Computed values

gas-phase reaction SiH2Et2 → SiHEt2 + H / PBE0-D3(BJ) / Si-L bond length in the reactant (L = leaving ligand, bound through H): 1.492 Å / total Wiberg-Mayer bond order to the leaving ligand: 0.94 / relaxed force constant (1/compliance constant) of the scissile bond: 273 N/m / Σq_Bader over the atoms of the leaving ligand, reactant state: -0.69 e / ΔE_elec for dissociation into unrelaxed fragments: 388 kJ mol⁻¹
gas-phase reaction SiH2 → SiH + H / PBE0-D3(BJ) / Si-L bond length in the reactant (L = leaving ligand, bound through H): 1.525 Å / total Wiberg-Mayer bond order to the leaving ligand: 0.98 / relaxed force constant (1/compliance constant) of the scissile bond: 239 N/m / Σq_Bader over the atoms of the leaving ligand, reactant state: -0.68 e / ΔE_elec for dissociation into unrelaxed fragments: 318 kJ mol⁻¹